DFT results

* Ag4SrPbO4 [C2]: DFT (r2SCAN) volume 18 Å³/atom